First-principles data

With r2SCAN+rVV10, we obtain for Ti-doped m-ZrO₂ (P21/c), 6.25 cat% Ti (film constrained in plane to the (111) net of the polar phase, biaxially strained by -1%, own lowest-energy orientation, alloy modeled by one Zr₃₀Ti₂O₆₄ SQS) (remark: the monoclinic phase is strongly distorted) a mean Born effective charge of Ti of 5.30 e, a mean Born effective charge of Zr of 5.36 e and a mean Born effective charge of O of -2.68 e.

With RPBE, we obtain for a single Mo adatom on fcc Co(111) a distance to the nearest Co atom (at its lowest site) of 2.22 Å, a height above the clean surface's outermost atom (at its lowest site) of 1.62 Å, a Bader charge (at its lowest site) of 0.38 e, a magnitude of its Hirshfeld spin moment (at its lowest site) of 0.96 μB and an energy in the hcp hollow less that in the fcc hollow of -0.317 eV.

With r²SCAN, we obtain for an In atom (bonded to 6 O; 2.69 Å from the defect) at interstitial H (charge +1; as a hydroxyl; nearest metals Zn at 2.4 Å, Zn at 2.4 Å, In at 2.7 Å, In at 3.4 Å and Ga at 3.5 Å) in amorphous InGaZnO_x (In/Ga/Zn molar ratio 2/2/1) (remark: not checked against measurements; a learned potential made the glass; without the cell's charged background, about 0.2 eV higher per unit of positive charge; with the core hole its sign may differ) an initial-state In 1s binding-energy shift (relative to its element's mean in the defect-free film) of 0.18 eV and an initial-state In 1s binding-energy shift (relative to the same atom without the defect) of 0.17 eV.

Calculations on the V_O–La_Hf complex in monoclinic HfO₂ (on O bonded to 3 Hf at 2.08 Å on average, magnetization 0 μB per cell at charge -1 and 1 μB per cell at charge -2) with HISS (remark: the host also self-traps holes; such values missed their lab check) yield a vertical emission energy if radiative (hole capture at charge -2) of 5.38 eV.

Calculations on an O atom (neighbours Ga at 1.85 Å (which has 4 O), In at 2.13 Å (6 O), In at 2.25 Å (5 O); 2.73 Å from the defect) at an O vacancy (charge +1; the missing O was bonded to 3 In; nearest metals In at 1.8 Å, In at 2.3 Å, In at 2.4 Å, Ga at 2.9 Å and Ga at 3.5 Å) in a-InGaZnO₄ (cooling rate 3 K/ps) with HSE06 on r2SCAN geometries (remark: not checked against measurements; a learned potential made the glass; it may ionize in a larger cell; this form is never the stable one in HSE06) yield an isotropic ¹⁷O hyperfine coupling of -82.0 MHz, a principal ¹⁷O hyperfine value (smallest in size) of -72.0 MHz, a principal ¹⁷O hyperfine value (middle in size) of -72.0 MHz and a principal ¹⁷O hyperfine value (largest in size) of -102 MHz.

With HSE06-D3//r2SCAN+rVV10, we obtain for Mo(CO)₆ on α-cristobalite SiO₂(101) with 2.4 trimethylsiloxy and 2.4 OH groups per nm² (intact molecule, surface coverage 0.61 nm^-2) (remark: not checked against measurements; one of several forms of this termination) an adsorption energy (negative if bound) of -0.55 eV.

Calculations on a parallel bilayer of ZrS2 on GaSe midway between AbbA BcA and AbbA CaB stacking (registry given bottom first, anions in caps, strained to a shared lattice constant a) with rev-vdW-DF2 (remark: not checked against measurements) yield an electrostatic potential step (vacuum above minus below) of -68.2 mV.

With ωB97M-V/C-PCM//B3LYP-D4, we obtain for the aqueous cleavage of the In-O bond of In(OH)2(H2O)-OGa(OH)2(H2O) (a cluster model of an oxide of In, Ga, Zn or Sn, such as IGZO or ITO) by HF (3 added explicit waters, c(etchant) = 1 mol/L, via initial addition of the new group to the metal) (remark: this method missed its lab check; the change with temperature is unreliable; the metal has fewer neighbors than in many solids, so may react far more easily than its film; the metal may hold too few waters; ωB97M-V's barriers on metals are below measured ones; forms with a further bridge, which can be much lower, were left out) a log10 of the Eyring rate per bond in s⁻¹ (80 °C, 1 mol/L of etchant) of 4.9.

With ωB97M-V//ωB97X-D3(BJ), we obtain for the product complex of the gas-phase silylation RhCp(CO)2 + SiH4 → Rh(SiH3)(CO)2 + CpH (singlet) (remark: not checked against measurements) an enthalpy at 298 K relative to the separated reactants of 27.5 kJ/mol.

Calculations on aqueous In-P scission with HF as the etching species (In(OH)₂(H₂O)-PH₂ cluster for InP) (3 added explicit waters, c(etchant) = 1 mol/L, via initial addition of the new group to the metal) with LC-ωPBE-D3(BJ)/SMD//B3LYP-D4 (remark: this method missed its lab check; includes the metal's uptake of water; the metal may hold too few waters) yield a Gibbs energy of the reactant complex relative to the separated reactants (25 °C) of -17.1 kJ/mol, a Gibbs energy of the first transition state relative to the separated reactants (H transfer, 25 °C) of 35.5 kJ/mol, a Gibbs energy of the first intermediate relative to the separated reactants (with the bond whole and no new group other than water on the metal, 25 °C) of 2.5 kJ/mol, a Gibbs energy of the second intermediate relative to the separated reactants (with the bond whole and a new group other than water on the metal, 25 °C) of -8.4 kJ/mol, a Gibbs energy of the third transition state relative to the separated reactants (In-P breaks, 25 °C) of 5.2 kJ/mol and a Gibbs energy of the product complex relative to the separated reactants (25 °C) of -2.9 kJ/mol.

With r2SCAN+rVV10, we obtain for an O atom (bonded to H and C) of intact adsorbed acetic acid on bare (111)-oriented rhodium surface (θ = 1.01 nm⁻²) a bond length O-H of 1.01 Å, a bond length O-C of 1.31 Å and a height above the adsorbate-free surface's top heavy atom of 3.0 Å.

Calculations on N_O in amorphous In-Ga-Zn-O (In:Ga:Zn = 2:1:2) (host O site with Ga/Zn/Zn/In neighbours originally at 1.94/1.98/1.99/2.22 Å) with r²SCAN (remark: a learned potential made the glass; not checked against measurements, and a related check on crystals missed; a single hole may be bound too weakly; one site in one model; includes a lasting rearrangement of the glass) yield a transition level below conduction band (+1/0) of 0.43 eV, a transition level below conduction band (0/-1) of 0.54 eV, a transition level above valence band (+1/0) of 0.84 eV and a transition level above valence band (0/-1) of 0.73 eV.

Calculations on the P_Si–C_Si complex in beta-Si₃N₄ (lowest-energy configuration for each charge state) with HSE (remark: the supercell may bias an open shell's anisotropy; a charge isn't stable at this strain; not checked against measurements) yield a transition level above the valence band top at +2% biaxial strain in the (001) plane (0/-1) of 3.555 eV.

Calculations on the silicon–mercury neutral-atom pair in isolation (lowest electronic state found, unrestricted calculation) with scalar-relativistic r2SCAN yield a net number of unpaired spins (0.25 Å apart) of 0.00, a net number of unpaired spins (0.3 Å apart) of 0.00, a net number of unpaired spins (0.35 Å apart) of 0.00, a net number of unpaired spins (0.4 Å apart) of 0.00, a net number of unpaired spins (0.45 Å apart) of 0.00 and a net number of unpaired spins (0.5 Å apart) of 0.00.

With rev-vdW-DF2//r2SCAN+rVV10, we obtain for the reaction Mo(CO)6 → Mo(CO)5* + CO at a full inhibitor layer of (dimethylamino)dimethyl(octyl)silane (bound by SiMe2(nOct)(NMe2) + H* → SiC10H23* + C2H7N; 2.7 per nm²), less one molecule per cell, on amorphous Al₂O₃ with 7.2 OH/nm² (surface cell area 1.11 nm²) (remark: not checked against measurements; an unconfirmed saddle; one patch of a glass that a learned potential made; the slab has a lower form) a transition-state energy (relative to the separated reactants) of 1.34 eV and an activation barrier (from the adsorbed state) of 1.85 eV.

Calculations on gaseous ReF (name: rhenium monofluoride) with CCSD(T)//ωB97X-D3(BJ) (remark: not checked against measurements; includes a large, rough spin-orbit shift; a ground state's spin is unsure) yield a vertical ionization energy of 8.25 eV, an adiabatic ionization energy of 8.24 eV, a vertical electron affinity of 1.03 eV and an adiabatic electron affinity of 1.32 eV.

With CCSD(T)//ωB97X-D3(BJ), we obtain for gaseous NClBr2 (name: dibromochloroamine) a vertical ionization energy of 9.94 eV.

With ωB97M-V/SMD//B3LYP-D4 with 12 explicit outer waters, we obtain for the aqueous equilibrium [Ru(NH3)4(H2O)2]²⁺ ⇌ [Ru(NH3)4(OH)(H2O)]⁺ + H⁺ (remark: this method missed its lab check; the method's mean absolute error on like measurements is 1.6 log units) a pKa at 25 °C of 9.1 and a standard Gibbs energy of reaction at 25 °C of 52.1 kJ/mol.

Calculations on wurtzite AlN with Sc on 50% of the cation sites, with the dopants filling adjacent basal planes in turn (stress-free, Al24Sc24N48 cell, lowest unconstrained path found for polarization reversal in 48 formula units) with HSE06 on r2SCAN+rVV10 geometries yield a calculated band gap (at the transition state) of 3.99 eV.

Calculations on the reaction Al(CH3)3I* + MoI3* → Al(CH3)2I* + Mo(CH3)I3* on Mo(110) with harmonic transition-state theory on optB88-vdW//rev-vdW-DF2 (remark: the same calculation in rev-vdW-DF2 missed its lab check on barriers; an adsorbate has partly split; a pose with a barely broken bond is lower; a bond is so stretched that an adsorbate may be little more than its pieces; close to its periodic image, so may depend on the cell's size; the barrier may be far too high, as the path may not begin at the reactant's lowest pose; only an estimate, as no saddle converged; a reactant or product has no intact minimum) yield a log10 of the forward rate constant in s⁻¹ (200 °C, per site at unit coverages) of 5.9, a log10 of the forward rate constant in s⁻¹ (300 °C, per site at unit coverages) of 7.0 and a log10 of the forward rate constant in s⁻¹ (400 °C, per site at unit coverages) of 7.8.

Calculations on Si-Si scission by H₂F₃⁻(aq) (Si model cluster: SiH(SiH₃)₂-SiH₃) (plus 3 explicit H2O, etchant conc. 1 M, proceeding associatively) with ωB97M-V/C-PCM//B3LYP-D4 (remark: this method missed its lab check) yield a Gibbs energy barrier at 25 °C (largest rise from the reactants or any minimum reached first) of 122.0 kJ/mol and a log10 of the Eyring rate per bond in s⁻¹ (25 °C, 1 mol/L of etchant) of -8.6.

With PBE0-D3(BJ)//ωB97X-D3(BJ), we obtain for the gas-phase dissociative ionization e⁻ + Ru(EtCp)Et(CO) → Ru(EtCp)(CO) + C2H5⁺ + 2 e⁻ (remark: not checked against measurements) a thermochemical threshold energy at 0 K of 11.06 eV.

With rev-vdW-DF2, we obtain for the reaction Ta(NH)Cl4* → TaCl4* + NH* on N-terminated ε-TaN(10-11) (remark: this method missed its lab check; a bond is so stretched that an adsorbate may be little more than its pieces; the barrier may be far too high, as the path may not begin at the reactant's lowest pose) an activation barrier from the adsorbed reactant of 1.45 eV.

Calculations on the reaction Si-N + HF → Si-F + H-N of one molecule with one Si-N bond in hydrogenated amorphous silicon carbon nitride (SiCN:H) with 21 at.% H (model composition Si₄₆N₃₂C₂₆H₂₈) (one typical 1.73 Å Si–N bond, bonded neighbours: 2 N and 2 C for the target Si, 3 Si for the outgoing N, whose back-bonds lie at 121° and 122° to the bond) with PBE0-D3(BJ) on r2SCAN+rVV10 geometries (remark: barely checked against measurements; the glass is a bond-switching model; this glass's gap and easiest reactions may be those of defects; probably about 0.2 eV too low, to judge by coupled cluster on molecules; the highest of 2 saddles; the attacked bond doesn't fully break) yield a transition-state energy (relative to the free gas and the empty glass) of 1.19 eV and an activation barrier (from the molecule's lowest state beside the bond) of 1.49 eV.